Crystal, Space group, Case, Method, Remark, "Defect's deepest level, from the nearer band edge [eV]", "Defect's donor level, below the conduction-band bottom [eV]"
orthorhombic Ag₂HgSnS₄, No. 31, Hᵢ defect, a hydrogen-like model (on r2SCAN+rVV10's band mass), a hydrogen-like estimate, 0.01, 0.01